Ir3Rh5 in P4/mmm by PBEsol → volume 13.7 Å³/atom
TaRh8 in I4/mmm, (100) facet, 8.1 Å film by PBEsol → surface energy 2.84 J/m2
ZrPdSb in Pnma, (001) surface, 11.9 Å film by HISS → calculated band gap 0.00 eV
ordered Cd0.75Hg0.25S in P-43m, Au_Cd center, 1 in 12 by HSE06 → calculated widest gap near the Fermi level 1.179 eV, calculated gap between filled and empty levels 0.000 eV
MgPb3S4 in R-3m, neutral V_Pb center (site 2 of 2), 32-atom cell, from the pure elements by r2SCAN → formation energy 2.49 eV
ZrNbCGe in P-3m1, (11-20) facet, 6.5 Å film by PBEsol → surface energy 2.40 J/m2
ZrNi2Sn in P6_3/mmc, (10-10) facet, 3.7 Å film by HSEsol (remark: doubtful: it includes the strain energy of another functional's geometry) → surface energy 2.40 J/m2
GdP, (001) film, about 8 Å thick, with La for the outermost Gd by PBEsol → mean distance to the nearest neighbour 2.827 Å, height between the outermost atoms 5.791 Å, distance from a replaced site to the nearest atom of the rest of the film 2.828 Å
Ga5Al7 in C2/m, neutral V_Al center (next to 6 Al and 6 Ga), 36-atom cell by r2SCAN → density of states within about 0.4 eV of the Fermi level 0.357 states/eV per atom
W5Mo3 in P4/mmm, (110) surface, 4.4 Å film by r2SCAN (remark: doubtful) → density of states within about 0.2 eV of the Fermi level 0.773 states/eV per atom
Ta2NbRu3GeSi2 in Amm2 by N12 → formation energy -0.69 eV/atom
ordered Ba0.5Sr0.5Al in Cmcm, (110) facet, 13.1 Å film by MS1 → work function 2.68 eV